Computed values

When O_i close to the Si(110)–SiO₂ boundary (d = 4.8 Å from interface 1 into a-SiO₂, bonding: 2 Si (q = 0), 2 Si (q = -2)) is calculated with HSE (remark: one site in one model; the defect moves or rebonds away from this site; not converged with the cell's size; its depth differs with its charge; this method missed its lab check), the defect level (0/-2) above EV of silicon is 0.08 eV, the (0/-2) charge transition level below the CBM of Si is 1.05 eV, the ε(0/-2) − E_VBM, a-SiO₂ is 3.67 eV and the (0/-2) charge transition level below the CBM of amorphous SiO₂ is 3.80 eV. When interstitial B near the interface of HfO2/SiO2 on Si(001) (model 2) (0.0 Å into the amorphous SiO2 from interface 3, the second interface of SiO2 with HfO2, bonded to 2 O at charge +3, bonded to 2 Hf + 1 O at charge -1) is calculated with HSE (remark: one site in one model; one charge is only metastable; includes a wider rearrangement of the stack; the defect moves or rebonds away from this site; not converged with the cell's size; its depth differs with its charge; this method missed its lab check), the defect level (+1/0) above EV of silicon is 3.39 eV, the (+1/0) charge transition level below the CBM of Si is -2.27 eV, the ε(+1/0) − E_VBM, a-HfO₂ is 6.14 eV, the (+1/0) charge transition level below the CBM of amorphous HfO₂ is -0.58 eV, the ε(+1/0) − E_VBM, a-SiO₂ is 6.98 eV and the (+1/0) charge transition level below the CBM of amorphous SiO₂ is 0.50 eV.